First-principles data

We ran DFT (r2SCAN) on PtIrMg₂ [Fm-3m] and found that its E_form is -0.6 eV per atom. When Ti₂Mg₂SrO₇ [Imm2] is calculated with DFT (r2SCAN), the E_form is -3.2 eV per atom. We ran DFT (r2SCAN) on Ir₂Ti₂Sr [I4/mmm] and found that its E_form is -0.7 eV per atom. When CrMo₅Ta₆ [Immm] is calculated with DFT (r2SCAN), the E_form is -0.1 eV per atom. We ran DFT (r2SCAN) on GaTa₃N [Cmcm] and found that its E_form is -0.7 eV per atom. We ran DFT (r2SCAN) on Sn₁₂Pt₄Ba [Im-3] and found that its E_form is -0.4 eV per atom. We ran DFT (r2SCAN) on NiSrSi [P2₁3] and found that its E_form is -0.6 eV per atom. When AlLiRb₂F₆ [R-3m] is calculated with DFT (r2SCAN), the E_form is -3.5 eV per atom. When In₅Ti₂ [P4/mbm] is calculated with DFT (r2SCAN), the E_form is -0.3 eV per atom. We ran r²SCAN+rVV10 on Rb₈O₃I₂ [C2/m] and found that its E_form is -1.3 eV per atom. We ran DFT (r2SCAN) on Pd₄Ca₄Si₃ [C2/c] and found that its E_form is -0.8 eV per atom. When Al₂WV₅ [P-4m2] is calculated with DFT (r2SCAN), the E_form is -0.2 eV per atom. We ran r²SCAN+rVV10 on BaEuZnTe3 [Cmcm] and found that its E_form is -1.5 eV per atom. We ran r²SCAN+U+rVV10 on CrRb₅Cl₈ [Cmmm] and found that its E_form is -2.0 eV per atom. When IrNdSi₃ [I4mm] is calculated with DFT (r2SCAN), the E_form is -0.9 eV per atom. We ran r²SCAN+rVV10 on C₁₀H₂Cl₄F₃NO₂ [P-1] and found that its E_form is -0.6 eV per atom. When Ru₂ZrHf₃ [P4/mmm] is calculated with DFT (r2SCAN), the E_form is -0.5 eV per atom. We ran r²SCAN+rVV10 on PtIrBa₄ [C2/c] and found that its E_form is -0.4 eV per atom. When Pt₈Ni₂V [C2/m] is calculated with DFT (r2SCAN), the E_form is -0.2 eV per atom. When CaTlO₂Br [P2₁/m] is calculated with DFT (r2SCAN), the E_form is -1.7 eV per atom. We ran r²SCAN+rVV10 on C₈H₁₂ClN₃O [P-1] and found that its E_form is -0.3 eV per atom. We ran r²SCAN+rVV10 on C₁₁H₁₂OS₂ [P-1] and found that its E_form is -0.1 eV per atom. When AlIr₅Ti₂B₂ [P4/mbm] is calculated with DFT (r2SCAN), the E_form is -0.8 eV per atom. When BaIrN [P42/mmc] is calculated with DFT (r2SCAN), the E_form is -0.7 eV per atom. When Ir₅HfY₄ [P4/mmm] is calculated with DFT (r2SCAN), the E_form is -0.9 eV per atom. When Al₂CaSiO₆ [P2₁/c] is calculated with DFT (r2SCAN), the E_form is -3.3 eV per atom. In the lab, Al2CaSiO6 (Ca-Tschermak, C2/c) shows a formation enthalpy of -3296.6 kJ/mol (298 K, calorimetry). When Sn₂Pd₄LaSr [P-6m2] is calculated with DFT (r2SCAN), the E_form is -0.8 eV per atom. We ran DFT (r2SCAN) on InCuZr [P6₃mc] and found that its E_form is -0.3 eV per atom. When Mo₂Y [Fd-3m] is calculated with DFT (r2SCAN), the E_form is 0.2 eV per atom. When SnZnNi [P4/nmm] is calculated with DFT (r2SCAN), the E_form is -0.1 eV per atom. We ran DFT (r2SCAN) on ZrP₂O₇ [P2₁/c] and found that its E_form is -2.9 eV per atom. When Ca4Ir8P7 [P21/m] is calculated with DFT (r2SCAN), the E_form is -1.0 eV per atom.